DFT results

We ran HSE06 hybrid DFT on Ta2Ag9Ni in I4/mmm (I4/mmm order with 67% unlike pairs) and found that its calculated band gap is 0.00 eV.